With r2SCAN meta-GGA, we obtain for monoclinic MoTe (space group #12) a net moment of 0.00 μB per atom.
With r2SCAN meta-GGA, we obtain for tetragonal Ga9W (space group #129) a net moment of 0.00 μB per atom.
Calculations on orthorhombic MnGeO4 (space group #31) with r2SCAN+U yield a net moment of 0.00 μB per atom.
With r2SCAN+rVV10, we obtain for triclinic VCu3S3 (space group #1) (remark: the magnetic order is undecided) a net moment of 0.14 μB per atom.
Calculations on Ta3P (space group P42/n) with r2SCAN meta-GGA yield a net moment of 0.00 μB per atom.
Calculations on hexagonal Nb2Te3 (space group #194) with r2SCAN+rVV10 yield a net moment of 0.00 μB per atom.
With r2SCAN meta-GGA, we obtain for Ho2(SO4)3 (space group Pbcn) (remark: 4f moments left out) a net moment of 0.00 μB per atom.
Calculations on tetragonal GeRuSiO6 (space group #102) with r2SCAN meta-GGA yield a net moment of 0.00 μB per atom.
With r2SCAN meta-GGA, we obtain for monoclinic Cu5Fe3 (space group #12) (remark: the magnetic order is undecided) a net moment of 1.00 μB per atom.
With r2SCAN+rVV10, we obtain for rhombohedral AlGaNi2S5 (space group #160) a net moment of 0.03 μB per atom.
With r2SCAN+U, we obtain for orthorhombic Al2NiO5 (space group #58) a net moment of 0.00 μB per atom.
With r2SCAN meta-GGA, we obtain for tetragonal BePt (space group #123) a net moment of 0.00 μB per atom.
With r2SCAN+rVV10, we obtain for PtSnIrS5 (space group P-1) a net moment of 0.00 μB per atom.
Calculations on monoclinic MoSrSiO6 (space group #13) with r2SCAN meta-GGA yield a net moment of 0.00 μB per atom.
With r2SCAN+rVV10, we obtain for Fe2Au5As3 (space group P1) a net moment of 0.01 μB per atom.
With r2SCAN meta-GGA, we obtain for trigonal Co2Mn3Ge5 (space group #156) (remark: the magnetic order is undecided) a net moment of 1.08 μB per atom.
With r2SCAN meta-GGA, we obtain for cubic RuFeMgSi (space group #216) a net moment of 0.00 μB per atom.
With r2SCAN+U, we obtain for monoclinic AlCoCu4Li2Cs4F24 (space group #10) (remark: the magnetic order is undecided) a net moment of 0.11 μB per atom.
With r2SCAN meta-GGA, we obtain for monoclinic GaSc2N3 (space group #10) a net moment of 0.00 μB per atom.
With r2SCAN meta-GGA, we obtain for hexagonal FeCrSc2C4 (space group #187) a net moment of 0.00 μB per atom.
With r2SCAN meta-GGA, we obtain for NbC8 (space group P6/mmm) a net moment of 0.21 μB per atom.
With r2SCAN+rVV10, we obtain for tetragonal Hg2Cu2SiSe5 (space group #81) a net moment of 0.00 μB per atom.
Calculations on Ta3Mn3C (space group P4/mmm) with r2SCAN meta-GGA yield a net moment of 0.45 μB per atom.
Calculations on cubic chromium monogermanide (space group #198) with r2SCAN meta-GGA yield a net moment of 0.00 μB per atom.
Calculations on Cr2GaGe (space group Pmm2) with r2SCAN meta-GGA yield a net moment of 0.02 μB per atom.
With r2SCAN+rVV10, we obtain for AlSbSiO6 (space group P3) a net moment of 0.00 μB per atom.
With r2SCAN+rVV10, we obtain for triclinic CrGa3Te6 (space group #2) a net moment of 0.00 μB per atom.
Calculations on orthorhombic Ba3B17O4 (space group #31) with r2SCAN meta-GGA yield a net moment of 0.00 μB per atom.
With r2SCAN meta-GGA, we obtain for monoclinic ZrLaO2 (space group #12) (remark: the magnetic order is undecided) a net moment of 0.03 μB per atom.
With r2SCAN meta-GGA, we obtain for monoclinic SnSr2C3 (space group #12) (remark: the magnetic order is undecided) a net moment of 0.03 μB per atom.
Calculations on rhombohedral cobalt metastannate (space group #161) with r2SCAN meta-GGA yield a net moment of 0.00 μB per atom.
With r2SCAN meta-GGA, we obtain for tetragonal Sn2FeSb (space group #142) a net moment of 0.00 μB per atom.